Calculated properties

zircon-type hafnium orthosilicate, point defect N_{i}, ground-state configuration along the migration path / r²SCAN (remark: a rival form or path lies close; not checked against measurements) / lowest principal value of the force dipole tensor at defect charge q = -3, Fermi level at the top of the valence band (positive when it dilates the crystal) 4.7 eV / intermediate principal double-force moment of the defect (elastic dipole, positive = expansive), charge -3, Fermi level at the top of the valence band 7.0 eV / largest principal elastic dipole component, q = -3, Fermi level referenced to and set at the VBM (positive sign for lattice dilation) 19.9 eV
fluorite-type CoSi2 (space group Fm-3m), B on Si's site / RPBE (remark: not checked against measurements) / P_min, lowest principal value of the elastic dipole tensor Pij (P > 0 for expansion) -9.3 eV / second-largest principal component of the elastic dipole tensor (positive if the defect expands the lattice) -4.5 eV / largest eigenvalue of the defect force-dipole tensor (positive when the defect expands the lattice) -4.5 eV
alpha-aluminium oxide (space group No. 167), point defect H_{i}, most favourable atomic arrangement for each defect charge / HSE (remark: not checked against measurements) / lowest principal value of the force dipole tensor at defect charge q = -1, Fermi level at the top of the valence band (positive when it dilates the crystal) -6.3 eV / intermediate principal double-force moment of the defect (elastic dipole, positive = expansive), charge -1, Fermi level at the top of the valence band 16.5 eV / largest principal elastic dipole component, q = -1, Fermi level referenced to and set at the VBM (positive sign for lattice dilation) 16.5 eV
4H-SiC (space group P63mc), B on Si's site, in its lowest form at each charge / r²SCAN (remark: not checked against measurements) / lowest principal value of the force dipole tensor at defect charge q = -1, Fermi level at the top of the valence band (positive when it dilates the crystal) -10.3 eV / intermediate principal double-force moment of the defect (elastic dipole, positive = expansive), charge -1, Fermi level at the top of the valence band -10.3 eV / largest principal elastic dipole component, q = -1, Fermi level referenced to and set at the VBM (positive sign for lattice dilation) -5.7 eV